Compound; Space group; System; Method; Result
half-Heusler MnCoTe; -; -; PBEsol; "mean density of states in a window of roughly ±0.2 eV centred on E_F 0.414 states/eV per atom; average electron speed at the Fermi level 4.667 10⁵ m/s; spin polarisation of the electronic states near the Fermi level 100 %; largest single-site spin moment (m_max) 3.450 μB"
platinum nickel germanide PtNiGe2; Pmc21, #26; -; PBEsol; mean density of states in a window of roughly ±0.2 eV centred on E_F 0.295 states/eV per atom
ZrTiAg; I4mm; +2% uniaxial strain along [100]; TM; "mean density of states in a window of roughly ±0.2 eV centred on E_F 0.596 states/eV per atom; average electron speed at the Fermi level 3.413 10⁵ m/s; strain-induced change in total energy 2.163 meV atom⁻¹; axial stress under uniaxial loading (tensile positive) 2.003 GPa"
Ti6BAs2; P-62m, #189; fixed Ti6BP2 cell; LDA; mean density of states in a window of roughly ±0.2 eV centred on E_F 0.375 states/eV per atom
Nb-Ag compound NbAg4; I4/m, #87; -; PBEsol; mean density of states in a window of roughly ±0.2 eV centred on E_F 0.988 states/eV per atom
MgCu2SnSe4; P-42m; -; PBEsol; "mean density of states in a window of roughly ±0.2 eV centred on E_F 0.135 states/eV per atom; G_VRH 20.27 GPa; isotropic Young's modulus in the Voigt–Reuss–Hill (VRH) scheme 54.73 GPa; elastic stiffness coefficient c11 77.37 GPa; elastic stiffness coefficient c12 53.35 GPa; elastic stiffness coefficient c13 51.99 GPa"
Zr-Ru-Sn compound ZrRuSn; P-62m, #189; fixed ZrRuAl cell; AM05; "mean density of states in a window of roughly ±0.2 eV centred on E_F 0.679 states/eV per atom; spin polarisation of the electronic states near the Fermi level 1.72 %; largest single-site spin moment (m_max) 0.078 μB"
Zr3RhIn3Ge2; P-62m; -; optB88-vdW; mean density of states in a window of roughly ±0.2 eV centred on E_F 0.865 states/eV per atom